1. neutral complex [Pt(C6H5N3)(OH)4(H2O)] in water, octahedral, singlet, ligand bound by 1 ring N, protonated at ring N; ligand, in any protonation state: benzotriazole: B3LYP-D4/C-PCM with 12 explicit outer waters ⟨r(Pt–N_ring)⟩ 2.030 angstrom, average Pt–OH bond length 2.011 angstrom, average Pt–Ow bond distance 2.077 angstrom, no. of H-bonds donated to outer H₂O 7, number of solute–outer water hydrogen bonds with the solute as acceptor 6